Formula  System  Functional  Remark  Result
F/α-cristobalite SiO$_{2}$(101) at a coverage of 4.9 nm⁻²  etch step (*O)2SiF2 + CHF3(g) → (*O)SiF3 + *OCHF2 (CHF3 breaking the Si-O back bond; once the site has reacted with 1 HF), 1.63 nm² surface cell  transition-state theory on HSE06-D3(BJ)//r²SCAN+rVV10  r2SCAN+rVV10 missed its lab check on barriers  log10 of the rate of crossing the barrier in s⁻¹ (from the gas at 1 Torr, per free site, 25 °C) -45.5; log10 of the rate of crossing the barrier in s⁻¹ (from the gas at 1 Torr, per free site, 250 °C) -25.4; log10 of the rate of crossing the barrier in s⁻¹ (from the gas at 1 Torr, per free site, 600 °C) -14.4; log10 of the rate constant of crossing the barrier in s⁻¹ (from the adsorbed state, 25 °C) -37.3; log10 of the rate constant of crossing the barrier in s⁻¹ (from the adsorbed state, 250 °C) -16.3
otherwise passivated Si(001)-(2×1):Cl surface  reaction SiF4(g) → SiF3* + F* (dissociative adsorption) at the two atoms of one dimer (bare Si and bare Si), 2.36 nm² supercell  transition-state theory on RPBE//r²SCAN+rVV10  r2SCAN+rVV10 missed its lab check on barriers  log10 of the rate of crossing the barrier in s⁻¹ (from the gas at 1 Torr, per free site, 400 °C) -4.9; log10 of the rate of crossing the barrier in s⁻¹ (from the gas at 1 Torr, per free site, 600 °C) -3.3; log10 of the rate of crossing the barrier in s⁻¹ (from the gas at 1 Torr, per free site, 800 °C) -2.2; log10 of the rate of crossing the barrier in s⁻¹ (from the gas at 1 Torr, per free site, 1000 °C) -1.5